First-principles data

Compound, System, Theory, Remark, Result
the reaction HCOOH* → COOH* + H* on Ru(0001) precovered with 5.9 CO per nm², 1.02 nm² cell, rev-vdW-DF2, "the barrier may be too high, as the path starts above the reactants' lowest state", transition-state C–H bond length for the bond being broken 1.40 Å; magnitude of the TS imaginary frequency with the slab atoms held fixed 450 1/cm; net QTAIM charge on the adsorbate in the transition state -0.45 e; zero-point energy contribution to the forward activation barrier -0.16 eV
the reaction Ni(tmeda)Cl2* → Ni(CH3N(CH3)CH2CHN(CH3)CH3)Cl2* + H* on Al/Ni-terminated NiAl(110) precovered with 3.0 CH3CH(CH2)CH3 per nm², "1.64 nm² cell, tmeda: tetramethylethylenediamine", rev-vdW-DF2, "the layer rearranges into a higher form than its reference, and a lower one may exist", transition-state C–H bond length for the bond being broken 2.04 Å; magnitude of the TS imaginary frequency with the slab atoms held fixed 339 1/cm; net QTAIM charge on the adsorbate in the transition state -0.57 e; zero-point energy contribution to the forward activation barrier -0.23 eV
CH₄* → CH₃* + H* on Ir(100), -, rev-vdW-DF2, -, transition-state C–H bond length for the bond being broken 1.43 Å; magnitude of the TS imaginary frequency with the slab atoms held fixed 842 1/cm; net QTAIM charge on the adsorbate in the transition state 0.04 e; zero-point energy contribution to the forward activation barrier -0.10 eV
dissociation of adsorbed cyclo[C(CHCH₂)CHCHCHCH] into cyclo[C(CHCH)CHCHCHCH]* and H* on Al/Ru-terminated RuAl(110), -, rev-vdW-DF2, -, transition-state C–H bond length for the bond being broken 1.57 Å; magnitude of the TS imaginary frequency with the slab atoms held fixed 808 1/cm; net QTAIM charge on the adsorbate in the transition state -1.11 e; zero-point energy contribution to the forward activation barrier -0.12 eV
the reaction Mo(CH2CHCHCH2)3* + O* → Mo(CH2CHCHCH2)2(CH2CHCCH2)* + OH* on Mo(110), -, rev-vdW-DF2, "the barrier may be far too high, as the path may not begin at the reactant's lowest pose", transition-state C–H bond length for the bond being broken 1.53 Å; H···O distance in the TS geometry (bond making) 1.17 Å; magnitude of the TS imaginary frequency with the slab atoms held fixed 1090 1/cm; net QTAIM charge on the adsorbate in the transition state -3.66 e; zero-point energy contribution to the forward activation barrier -0.12 eV
CH₃C(CH₂)(CH₃)NH₂* → CH₃C(CH)(CH₃)NH₂* + H* on W(110), -, rev-vdW-DF2, -, transition-state C–H bond length for the bond being broken 1.51 Å; magnitude of the TS imaginary frequency with the slab atoms held fixed 975 1/cm; net QTAIM charge on the adsorbate in the transition state -0.69 e; zero-point energy contribution to the forward activation barrier -0.16 eV
the reaction Ni(iPr-amd)2* → Ni(CH3CH(CH3)NC(CH2)NCH(CH3)CH3)(iPr-amd)* + H* on Ni/Si-terminated NiSi(111) precovered with 3.9 CH3 per nm², "1.54 nm² cell, iPr-amd: N,N'-diisopropylacetamidinate", rev-vdW-DF2, "the surface itself rearranges; the layer rearranges into a higher form than its reference, and a lower one may exist", transition-state C–H bond length for the bond being broken 1.77 Å; magnitude of the TS imaginary frequency with the slab atoms held fixed 643 1/cm; net QTAIM charge on the adsorbate in the transition state -1.93 e; zero-point energy contribution to the forward activation barrier -0.08 eV
reaction Co(Me-amd)2* → Co(CH3NC(CH2)NCH3)(Me-amd)* + H* on Si-terminated CoSi2(111) precovered with 8.1 Cl per nm², "1.49 nm² cell, Me-amd: N,N'-dimethylacetamidinate", rev-vdW-DF2, the surface itself rearranges, transition-state C–H bond length for the bond being broken 1.89 Å; magnitude of the TS imaginary frequency with the slab atoms held fixed 358 1/cm; net QTAIM charge on the adsorbate in the transition state 0.13 e; zero-point energy contribution to the forward activation barrier -0.15 eV
H loss from CHC* to give C2* and H* on the Si-terminated (101̄2) facet of NbSi₂ already carrying 11.7 Si adatoms per nm², 1.53 nm² cell, rev-vdW-DF2, "the layer has a lower arrangement that the search missed; the barrier may be too high, as the path starts above the reactants' lowest state; the surface itself rearranges; a lower path, on which other bonds change too, may exist", transition-state C–H bond length for the bond being broken 1.54 Å; magnitude of the TS imaginary frequency with the slab atoms held fixed 891 1/cm; net QTAIM charge on the adsorbate in the transition state -2.04 e; zero-point energy contribution to the forward activation barrier -0.19 eV
the reaction CH2CNH* → CHCNH* + H* on Pt(111), -, rev-vdW-DF2, -, transition-state C–H bond length for the bond being broken 1.49 Å; magnitude of the TS imaginary frequency with the slab atoms held fixed 752 1/cm; net QTAIM charge on the adsorbate in the transition state 0.01 e; zero-point energy contribution to the forward activation barrier -0.16 eV
cyclo[CH₂CH₂CH₂CHCH]* -> cyclo[CH₂CH₂CHCHCH]* + H* on Al-terminated Ni₂Al₃(101̄1), -, rev-vdW-DF2, -, transition-state C–H bond length for the bond being broken 1.84 Å; magnitude of the TS imaginary frequency with the slab atoms held fixed 532 1/cm; net QTAIM charge on the adsorbate in the transition state -1.49 e; zero-point energy contribution to the forward activation barrier -0.16 eV
reaction Rh(MeCp)(chd)* → Rh(cyclo[CH2CHCHCHCHCH])(MeCp)* + H* on Rh(111) precovered with 7.6 O per nm², "1.57 nm² cell, chd: 1,3-cyclohexadiene", rev-vdW-DF2, "the layer has a lower arrangement that the search missed; the layer rearranges into a higher form than its reference, and a lower one may exist; the search may have missed a lower arrangement of the layer", transition-state C–H bond length for the bond being broken 1.54 Å; magnitude of the TS imaginary frequency with the slab atoms held fixed 606 1/cm; net QTAIM charge on the adsorbate in the transition state 0.74 e; zero-point energy contribution to the forward activation barrier -0.14 eV
the reaction cyclo[CH2CH2CH2CH2CHCH]* → cyclo[CH2CH2CH2CHCHCH]* + H* on Mo/Si-terminated tetragonal MoSi2(110), -, rev-vdW-DF2, -, transition-state C–H bond length for the bond being broken 1.70 Å; magnitude of the TS imaginary frequency with the slab atoms held fixed 754 1/cm; net QTAIM charge on the adsorbate in the transition state -1.20 e; zero-point energy contribution to the forward activation barrier -0.15 eV
reaction Sc(N(CH3)2)3* → Sc(CH3NCH2)(N(CH3)2)2* + H* on Al/Sc-terminated Al3Sc(111) precovered with 6.9 CH3 per nm², 2.03 nm² cell, rev-vdW-DF2, -, transition-state C–H bond length for the bond being broken 1.90 Å; magnitude of the TS imaginary frequency with the slab atoms held fixed 792 1/cm; net QTAIM charge on the adsorbate in the transition state -0.11 e; zero-point energy contribution to the forward activation barrier -0.17 eV